compound & space group & case & method & result \\
\hline
GeSiC & Imm2 & - & r²SCAN & V/N 14 A^3/atom \\
SrAg2Se2 & I4/mmm & - & BLYP & V/N 26 A^3/atom \\
Bi2O2S & Pnnm & +1% uniaxial strain along [001] & r²SCAN+D3(BJ)+SOC & theoretical energy gap 0.9 eV \\
Cd5OSe4 & I-4m2, No. 119 & - & PET-OMAD-S (machine-learned potential) & lowest q = 0 optical phonon frequency ν_opt (minus sign if imaginary) 27.15 cm⁻¹; lattice thermal conductivity at 300 K, averaged over x, y and z 2.345 W/m-K; 300 K lattice thermal conductivity (LTC) transverse to the c axis 2.833 W/m-K; average lattice thermal conductivity of the isotopically pure crystal at 300 K 2.371 W/m-K \\
InGa3PSb3 & P3m1 & -3% uniaxial strain along [1-100] & r²SCAN & density of electronic states g(E) within roughly 0.2 eV on either side of the Fermi level 0.068 states/eV per atom; strain energy 6.314 meV/atom; uniaxial stress σ (positive in tension) -2.409 GPa \\
GaIn5As2Sb4 & C2, No. 5 & - & r²SCAN & V/N 32 A^3/atom \\
AlInWO6 & P312 & - & r²SCAN & εs 28 \\
Na2NiZnO4 (sodium nickel zinc oxide) & P2/m, No. 10 & +2.4% uniaxial strain along [100], other dimensions held & HSE06 & strain energy 4.263 meV/atom; uniaxial stress σ (positive in tension) 5.472 GPa \\